Computed values

| Formula | Symmetry | Case | Method | Remark | Result |
|---|---|---|---|---|---|
| Al₃Nb | I4/mmm, no. 139 | interstitial O diffusion | PBEsol on rescaled r²SCAN geometries | not checked against measurements | 3D migration energy barrier E_m without zero-point correction 1.24 eV; migration energy E_m for three-dimensional diffusion including r2SCAN ZPE 1.25 eV |
| AlNi₃ | Pm3̄m, no. 221 | interstitial C diffusion | RPBE on rescaled r²SCAN geometries | not checked against measurements; run without spin, though r2SCAN would give the crystal moments | 3D migration energy barrier E_m without zero-point correction 2.68 eV; migration energy E_m for three-dimensional diffusion including r2SCAN ZPE 2.64 eV |
| TaC | Fm3̄m, no. 225 | interstitial B diffusion | DFT-r2SCAN | not checked against measurements | 3D migration energy barrier E_m without zero-point correction 1.28 eV; zero-point-corrected energy barrier to three-dimensional migration 1.27 eV |
| Ir | Fm3̄m, no. 225 | interstitial C diffusion | RPBE on rescaled r²SCAN geometries | the same calculation in r2SCAN missed its lab check on diffusivities | 3D migration energy barrier E_m without zero-point correction 1.50 eV; migration energy E_m for three-dimensional diffusion including r2SCAN ZPE 1.49 eV |
| IrO₂ | P4₂/mnm, no. 136 | interstitial F diffusion | DFT-r2SCAN | not checked against measurements | 3D migration energy barrier E_m without zero-point correction 2.20 eV; zero-point-corrected energy barrier to three-dimensional migration 2.19 eV |
| AlRu | Pm3̄m, no. 221 | interstitial S diffusion | RPBE on rescaled r²SCAN geometries | not checked against measurements | 3D migration energy barrier E_m without zero-point correction 1.12 eV; migration energy E_m for three-dimensional diffusion including r2SCAN ZPE 1.09 eV |
| AlNi | Pm3̄m, no. 221 | interstitial Br diffusion | RPBE on rescaled r²SCAN geometries | not checked against measurements; the small cell strains the interstitial, raising its energy; the small cell strains the saddle, raising its energy | 3D migration energy barrier E_m without zero-point correction 0.34 eV; migration energy E_m for three-dimensional diffusion including r2SCAN ZPE 0.33 eV |
| Al3Sc | Pm-3m | B migration by the interstitial mechanism | RPBE on rescaled r²SCAN geometries | not checked against measurements | 3D migration energy barrier E_m without zero-point correction 1.55 eV; migration energy E_m for three-dimensional diffusion including r2SCAN ZPE 1.51 eV |
| Mo | Im3̄m, no. 229 | interstitial C diffusion | RPBE on rescaled r²SCAN geometries | the same calculation in r2SCAN missed its lab check on diffusivities | 3D migration energy barrier E_m without zero-point correction 1.28 eV; migration energy E_m for three-dimensional diffusion including r2SCAN ZPE 1.24 eV |
| RuTi | Pm-3m | H migration by the interstitial mechanism | r²SCAN+rVV10 on rescaled r²SCAN geometries | not checked against measurements | 3D migration energy barrier E_m without zero-point correction 0.36 eV; migration energy E_m for three-dimensional diffusion including r2SCAN ZPE 0.34 eV |
| V | Im3̄m, no. 229 | interstitial N diffusion | RPBE on rescaled r²SCAN geometries | the same calculation in r2SCAN missed its lab check on diffusivities; run without spin, though r2SCAN would give the crystal moments | 3D migration energy barrier E_m without zero-point correction 1.40 eV; migration energy E_m for three-dimensional diffusion including r2SCAN ZPE 1.36 eV |
| CuAl2 | I4/mcm | S migration by the interstitial mechanism | PBEsol on rescaled r²SCAN geometries | not checked against measurements | 3D migration energy barrier E_m without zero-point correction 1.68 eV; migration energy E_m for three-dimensional diffusion including r2SCAN ZPE 1.66 eV |
| IrSi | Pnma, no. 62 | interstitial O diffusion | RPBE on rescaled r²SCAN geometries | not checked against measurements; one hop wasn't confirmed by a DFT saddle, so a barrier may be higher | 3D migration energy barrier E_m without zero-point correction 0.99 eV; migration energy E_m for three-dimensional diffusion including r2SCAN ZPE 0.94 eV |
| Al₂Pt | Fm3̄m, no. 225 | interstitial N diffusion | RPBE on rescaled r²SCAN geometries | not checked against measurements; a lower, broken-up form of the interstitial isn't counted | 3D migration energy barrier E_m without zero-point correction 0.40 eV; migration energy E_m for three-dimensional diffusion including r2SCAN ZPE 0.38 eV |
| Rh | Fm3̄m, no. 225 | interstitial N diffusion | RPBE on rescaled r²SCAN geometries | the same calculation in r2SCAN missed its lab check on diffusivities | 3D migration energy barrier E_m without zero-point correction 1.16 eV; migration energy E_m for three-dimensional diffusion including r2SCAN ZPE 1.16 eV |
| MoN | Pnma, no. 62 | interstitial H diffusion | DFT-r2SCAN | not checked against measurements | 3D migration energy barrier E_m without zero-point correction 0.58 eV; zero-point-corrected energy barrier to three-dimensional migration 0.60 eV |
| Ni3Si | Pm-3m | C migration by the interstitial mechanism | PBEsol on rescaled r²SCAN geometries | not checked against measurements | 3D migration energy barrier E_m without zero-point correction 2.19 eV; migration energy E_m for three-dimensional diffusion including r2SCAN ZPE 2.13 eV |
| Mo₃Si | Pm3̄n, no. 223 | interstitial F diffusion | RPBE on rescaled r²SCAN geometries | not checked against measurements | 3D migration energy barrier E_m without zero-point correction 0.25 eV; migration energy E_m for three-dimensional diffusion including r2SCAN ZPE 0.23 eV |
| TaN | P-62m | O migration by the interstitial mechanism, on the way O takes a site of N and pushes that atom out | RPBE on rescaled r²SCAN geometries | not checked against measurements; a lower path may have been missed | 3D migration energy barrier E_m without zero-point correction 4.45 eV; migration energy E_m for three-dimensional diffusion including r2SCAN ZPE 4.40 eV |
| Ru | P6₃/mmc, no. 194 | interstitial O diffusion | r²SCAN+rVV10 on rescaled r²SCAN geometries | the same calculation in r2SCAN missed its lab check on diffusivities; reaching this path from the most stable site may cost more | 3D migration energy barrier E_m without zero-point correction 1.45 eV; migration energy E_m for three-dimensional diffusion including r2SCAN ZPE 1.41 eV |
| ZrSi₂ | Cmcm, no. 63 | interstitial H diffusion | r²SCAN+rVV10 on rescaled r²SCAN geometries | not checked against measurements | 3D migration energy barrier E_m without zero-point correction 0.66 eV; migration energy E_m for three-dimensional diffusion including r2SCAN ZPE 0.64 eV |
| TiSi₂ | Fddd, no. 70 | interstitial C diffusion | r²SCAN+rVV10 on rescaled r²SCAN geometries | not checked against measurements; the barrier for three-dimensional diffusion is at rougher settings | 3D migration energy barrier E_m without zero-point correction 1.11 eV; migration energy E_m for three-dimensional diffusion including r2SCAN ZPE 1.10 eV |
| RhAl | Pm-3m | H migration by the interstitial mechanism | RPBE on rescaled r²SCAN geometries | not checked against measurements | 3D migration energy barrier E_m without zero-point correction 0.35 eV; migration energy E_m for three-dimensional diffusion including r2SCAN ZPE 0.36 eV |
| MoC | P-6m2 | H migration by the interstitial mechanism | PBEsol on rescaled r²SCAN geometries | not checked against measurements; one hop wasn't confirmed by a DFT saddle, so a barrier may be higher | 3D migration energy barrier E_m without zero-point correction 1.18 eV; migration energy E_m for three-dimensional diffusion including r2SCAN ZPE 1.20 eV |
| AlIr | Pm3̄m, no. 221 | interstitial P diffusion | RPBE on rescaled r²SCAN geometries | not checked against measurements; the real crystal is probably full of vacancies, unlike this ideal one; the small cell strains the interstitial, raising its energy; the small cell strains the saddle, raising its energy | 3D migration energy barrier E_m without zero-point correction 0.60 eV; migration energy E_m for three-dimensional diffusion including r2SCAN ZPE 0.58 eV |
| RhSi | Pnma, no. 62 | interstitial N diffusion | r²SCAN+rVV10 on rescaled r²SCAN geometries | not checked against measurements | 3D migration energy barrier E_m without zero-point correction 1.71 eV; migration energy E_m for three-dimensional diffusion including r2SCAN ZPE 1.67 eV |